Computed values

1. Th3P4-type Th$_3$As$_4$, yttrium atom occupying a thorium lattice site, 1 in 12: HSE (remark: doubtful: it includes the strain energy of another functional's geometry) energy of substitution 0.76 eV
2. xifengite (Fe$_5$Si$_3$), molybdenum atom occupying an iron lattice site (15-fold site), 1 in 20: GGA-PBEsol energy of substitution 0.14 eV
3. orthorhombic La$_2$ScIr$_4$Sb$_3$ (C222), copper atom occupying an iridium lattice site (site 1 of 3), 1 in 12: r²SCAN energy of substitution 0.30 eV
4. Hf2Si (I4/mcm), Pb substituting for Si, 1 in 8: HSE energy of substitution 2.59 eV
5. cubic ZrCu$_2$Ga (Fm$\bar{3}$m), aluminum atom occupying a gallium lattice site, 1 in 8: r²SCAN energy of substitution -0.28 eV
6. orthorhombic Ca$_5$Ge$_3$O (Fmmm), silicon atom occupying a germanium lattice site (8-fold site), 1 in 12: r²SCAN energy of substitution 0.55 eV
7. orthorhombic ordered Hg$_{0.25}$Zn$_{0.75}$Te (Pmn2$_1$), bismuth atom occupying a mercury lattice site, 1 in 4: HSE energy of substitution 1.94 eV
8. monoclinic In$_5$Al$_2$As$_4$Sb$_3$ (Cm), zinc atom occupying an aluminum lattice site (next to 3 As and 1 Sb), 1 in 6: r2SCAN+rVV10 (remark: doubtful: it includes the strain energy of another functional's geometry) energy of substitution 0.59 eV
9. monoclinic Ta$_3$MoAs$_4$P$_4$ (Cm), niobium atom occupying a tantalum lattice site (next to 5 As, 3 P and 3 Ta), 1 in 9: GGA-PBEsol energy of substitution -0.15 eV
10. tetragonal Ti$_3$Mo$_2$Ni (P4/mmm), hafnium atom occupying a molybdenum lattice site, 1 in 8: r²SCAN energy of substitution 0.59 eV
11. tetragonal MnCoGa$_2$ (I4/mmm), tin atom occupying a gallium lattice site, 1 in 16: GGA-PBEsol energy of substitution 0.98 eV
12. L12 FePd$_3$, yttrium atom occupying a palladium lattice site, 1 in 24: r2SCAN+rVV10 (remark: doubtful: it includes the strain energy of another functional's geometry) energy of substitution -0.91 eV
13. In3AlAs2Sb2 (R3m), Ge substituting for In (next to 1 As and 3 Sb), 1 in 12: r²SCAN (remark: doubtful) energy of substitution 1.00 eV
14. stannite copper cadmium germanium selenide (I$\bar{4}$2m), tin atom occupying a selenium lattice site, 1 in 16: HSE energy of substitution 2.58 eV
15. Nb2B3 (C2/c), Al substituting for B (site 1 of 3), 1 in 30: r2SCAN+SOC (remark: doubtful: it includes the strain energy of another functional's geometry) energy of substitution 3.42 eV
16. Ba2NiSbO6 (Fm-3m), Si substituting for Sb, 1 in 4: BLYP (remark: doubtful: it includes the strain energy of another functional's geometry) energy of substitution -1.87 eV
17. tetragonal PtPd$_4$InGe (P4/mmm), silver atom occupying a platinum lattice site, 1 in 4: r²SCAN energy of substitution 0.12 eV
18. tetragonal ordered In$_{0.6}$Al$_{0.4}$As (I$\bar{4}$m2), germanium atom occupying an indium lattice site (site 2 of 2), 1 in 9: r²SCAN energy of substitution 1.52 eV
19. monoclinic Sn$_3$Ge$_4$Si$_5$ (Pm), arsenic atom occupying a germanium lattice site (next to 2 Ge and 2 Si), 1 in 8: MS-PBEl (remark: doubtful: it includes the strain energy of another functional's geometry) energy of substitution 0.44 eV
20. tetragonal ordered Ta$_{0.5}$Nb$_{2.5}$Ir (P$\bar{4}$m2), zirconium atom occupying a niobium lattice site (site 2 of 2), 1 in 20: PET-OMat-S (machine-learned potential) energy of substitution 0.05 eV
21. tetragonal KFeFCl$_2$ (P4/mmm), oxygen atom occupying a fluorine lattice site, 1 in 6: r2SCAN+rVV10 energy of substitution 1.50 eV
22. monoclinic HfTi$_5$N$_5$ (C2/m), zirconium atom occupying a hafnium lattice site, 1 in 4: MACE-MPA-0 (machine-learned potential) energy of substitution 0.50 eV
23. monoclinic Ba$_2$HgO$_2$Br$_2$ (C2/m), tellurium atom occupying a bromine lattice site, 1 in 8: GGA-PBEsol energy of substitution 2.91 eV
24. trigonal Ti$_2$Pt$_2$SSe$_7$ (P3m1), chlorine atom occupying a selenium lattice site (site 6 of 7), 1 in 21: r2SCAN+SOC (remark: doubtful: it includes the strain energy of another functional's geometry) energy of substitution -0.96 eV